{"formula": "CHCCHCHC adsorbed on Al-terminated θ-CuAl2(001)", "xc": "rev-vdW-DF2", "q_Bader(ads) [e]": -3.68, "Δφ on adsorption at 1.46 nm² per adsorbate [eV]": -0.06, "maximum harmonic vibrational wavenumber of the adsorbate [1/cm]": 3002}
{"formula": "gas-phase reaction TaMeCl4 → TaMeCl3 + Cl", "xc": "PBE0-D3(BJ)", "Ta-Cl bond distance to the departing ligand in the reactant complex [Å]": 2.313, "total WMBO to the leaving ligand": 0.95, "reciprocal of the compliance constant of the bond that breaks [N/m]": 224, "net charge on the dissociating ligand in the undissociated reactant from Bader analysis [e]": -0.56, "electronic dissociation energy to unrelaxed fragments [kJ/mol]": 461}
{"formula": "outward diffusion of C at the stepped Mo(321) surface", "case": "1.8 C atoms/nm², from its most stable site 2.15 to 4.3 Å deep to that up to 2.15 Å deep", "xc": "r2SCAN+rVV10 on rescaled rev-vdW-DF2 geometries", "Ea (overall, without ZPE) [eV]": 1.53}
{"formula": "Tl-doped InGaZnO4 (R3m, 6.25% of In sites, 7.7×10²⁰ cm⁻³)", "case": "crystal with separate Ga and Zn layers, neutral dopants in a periodic supercell, undoped r2SCAN lattice parameters, without SOC", "xc": "TASK on r2SCAN geometries", "remark": "not checked against measurements", "folding-corrected conduction band slope dE/dk relative to the undoped band's, at the energy one electron per dopant would fill up to": 0.83, "fraction of spectral weight remaining in the unfolded conduction band at the one-electron-per-dopant filling level [%]": 70, "Tl character of the CB (at EF for 1 e⁻ per dopant) [%]": 22, "replaced-atom character of the undoped conduction band at the energy corresponding to a filling of one electron per dopant [%]": 1.7}
{"formula": "MgO", "sg": "Fm-3m", "case": "vacancy of O, charge +1, spin 1/2, about Oh symmetry, nucleus: O with 6 Mg at 2.09 to 2.11 Å, 4.65 Å from the atom with the most spin, mean of 12 alike", "xc": "DFT-HSE06", "principal component of A(¹⁷O) with the smallest absolute value [MHz]": -0.95, "principal component of A(¹⁷O) with the second-largest magnitude [MHz]": -0.97, "largest-magnitude principal value of the ¹⁷O hyperfine tensor [MHz]": -1.34, "core-polarization contribution to the ¹⁷O isotropic hyperfine coupling constant [MHz]": 0.04}
{"formula": "theta-Al2O3", "sg": "C2/m", "case": "F on O's site next to a vacancy of O, in the lowest form on its migration path", "xc": "DFT-HSE06", "remark": "not checked against measurements", "relaxation volume (charge state +1, electron reservoir at the VBM) [Å³]": -0.6, "ΔV_rel (q = +1, EF = EC) [Å³]": 6.7}
{"formula": "clean strained-Si (001) surface (2×1, −3.0% in-plane strain)", "case": "reaction Si2H6(g) → SiH3* + SiH3* (dissociative adsorption; the two halves go to facing atoms of two dimer rows) at whichever two nearby dimer atoms give the lowest path (bare Si and bare Si), 2.22 nm² surface cell", "xc": "HSE06-D3(BJ)//r2SCAN+rVV10", "remark": "r2SCAN+rVV10 missed its lab check on barriers; a state with two lone dangling bonds may have a lower, spin-polarized form", "Ea (relative to the adsorbed state) [eV]": 0.45, "ΔE‡ measured from the infinitely separated reactants [eV]": -0.38, "barrier for the reverse reaction [eV]": 1.81, "overall energy barrier (largest rise from any state to a later one) [eV]": 0.45}
{"formula": "S-site Br in free-standing 1T-PtS2 single layer", "xc": "DFT-HSE06", "remark": "the spin is unsure; such sites, shapes and spins missed their lab check", "net magnetic moment from spin at q = -1 [Bohr magnetons]": 2}
{"formula": "Ti(N(CH3)2)4 adsorbed on Si-terminated C54-TiSi2(111) precovered with 8.8 Si per nm²", "case": "surface cell area 1.82 nm²", "xc": "rev-vdW-DF2", "remark": "this method missed its lab check on clean surfaces; the search may have missed a lower arrangement of the layer", "adsorption energy E_ads (negative = bound) [eV]": -1.67}
{"formula": "chlorine-terminated germanium (111) with one Ge-Cl bond per top-layer atom", "case": "etch step (*Ge)3GeCl + NH3(g) → (*Ge)3Ge(NH2) + HCl(g) (NH3 replacing Cl), 1.25 nm² surface cell", "xc": "r2SCAN+rVV10", "remark": "other bonds change too", "r(Ge–N) (newly formed bond, product) [Å]": 1.83}
{"formula": "stack of MoS2, WS2 and WS2 (bottom to top) in AbA BcB CaC stacking", "case": "stacking notation starts at the bottom, capitals mark anions, common in-plane lattice imposed on the layers", "xc": "HSE06 on r2SCAN+rVV10 geometries", "remark": "not checked against measurements", "CBM weight on layer 2 from the bottom [%]": 0.00, "CBM weight on layer 3 from the bottom [%]": 0.00}
{"formula": "the reaction CNH* → CN* + H* on Ru(10-11)", "xc": "r2SCAN+rVV10//rev-vdW-DF2", "remark": "the same calculation in rev-vdW-DF2 missed its lab check", "energy barrier for the surface reaction from the adsorbed initial state [eV]": 0.75}